Calculated properties

r2SCAN+rVV10 gives a surface In atom (bonded to 5 O, and to N of the adsorbate; 1.5 Å below the adsorbate-free surface's top heavy atom) beside the adsorbed product of the step O-H* + Ta(NMe2)5 → O-Ta(NMe2)4* + HNMe2 on hydroxylated bixbyite In2O3(111) surface with 3.4 bridging OH groups per nm² (coverage 0.56 × 10¹⁴ cm⁻²) (remark: the product may have lower forms) a shortest In–O bond length of 2.14 Å, a longest In–O bond length of 2.35 Å and a length of the In-N bond to the adsorbed species of 2.36 Å.